DFT results

PtNi7 (No. 187), (0001) biaxial strain, ε = -1.2% by MEAM (force field) -> elastic strain energy 4.477 meV/atom, mean biaxial stress (tension positive) -5.369 GPa
Sr2CuGaO3S (No. 129), sheared by +1.8% between the [001] and [110] axes by DFT (r2SCAN) -> electron effective mass m* 0.30 m_e
C5H8F4N2O (No. 15), at a pressure of 0.5 GPa by DD-RSH-CAM -> theoretical band gap 9.97 eV
SrO2 (No. 62) by hybrid DFT (HSE06) -> theoretical band gap 4.37 eV